DFT results

Sn3Ge3Si [P1]
functional: N12
D(E) averaged from about 0.4 eV below to about 0.4 eV above EF: 0.105 states/eV per atom

CaRhSb2 [R3m], Cd substituting for Sb (site 2 of 2), 1 in 16
functional: DFT-r2SCAN
D(E) averaged from about 0.4 eV below to about 0.4 eV above EF: 0.411 states/eV per atom

hexagonal Al3Hf2Ir [P63/mmc, #194]
functional: DFT-r2SCAN
D(E) averaged from about 0.4 eV below to about 0.4 eV above EF: 0.747 states/eV per atom

Ge3Si11C2 [P1], P substituting for C (next to 4 Si), 1 in 4
functional: DFT-HSE06
remark: doubtful: the cell isn't fully relaxed
D(E) averaged from about 0.4 eV below to about 0.4 eV above EF: 0.100 states/eV per atom

tetragonal NbRu6Ta2Ti3 [P4mm, #99]
functional: DFT-HSE06
D(E) averaged from about 0.4 eV below to about 0.4 eV above EF: 0.692 states/eV per atom

SrPt3 [R-3m], neutral Sr vacancy (20-fold site), 36-atom cell
functional: optB88-vdW
D(E) averaged from about 0.4 eV below to about 0.4 eV above EF: 0.622 states/eV per atom

A15 Mo3Si [Pm-3n, #223]
functional: HSEsol
D(E) averaged from about 0.4 eV below to about 0.4 eV above EF: 0.383 states/eV per atom

rhombohedral NbS4W [R3m, #160]
functional: DFT-r2SCAN
D(E) averaged from about 0.4 eV below to about 0.4 eV above EF: 0.354 states/eV per atom

CsCl-type RuSi [Pm-3m], V substituting for Ru, 1 in 16
functional: BEEF-vdW
D(E) averaged from about 0.4 eV below to about 0.4 eV above EF: 0.340 states/eV per atom

tetragonal GaRhZr4 [I422, #97], neutral Rh_Zr, supercell size: 24 atoms
functional: r2SCAN+D3(BJ)
D(E) averaged from about 0.4 eV below to about 0.4 eV above EF: 0.951 states/eV per atom

monoclinic Au9Mg2 [C2/m, #12]
functional: MS1
D(E) averaged from about 0.4 eV below to about 0.4 eV above EF: 0.259 states/eV per atom

monoclinic Te8Ti5 [C2/m, #12], neutral C_i, supercell size: 26 atoms
functional: DFT-HSE06
D(E) averaged from about 0.4 eV below to about 0.4 eV above EF: 0.411 states/eV per atom